| Crystal | Symmetry | Case | Method | Remark | Result |
|---|---|---|---|---|---|
| CaTa2O(P4O13)(P2O7) | C2/m | hole self-trapping | r2SCAN | - | self-trapping energy 1.19 eV; trap level above the valence band edge 2.67 eV; lattice distortion energy 1.48 eV |
| GeSi64 | P-43m | (110) surface, terminated by a half layer of Si, with 16 Si and 16 Si beneath | r2SCAN | - | work function φ 5.14 eV |
| BaAl4S7 | Pmn21 | S_Al defect, 4b site (0.25, 0.18, 0.42) | r2SCAN with HSE06 band edges | further charges may be stable | emission bandwidth at 300 K for hole capture by a center of charge -3 0.44 eV |
| huntite (CaMg3(CO3)4) | - | Li_Ca defect | DD-RSH-CAM | further charges may be stable | acceptor ionization energy (0/-) 2.61 eV; acceptor level (0/-) below E_c 7.54 eV |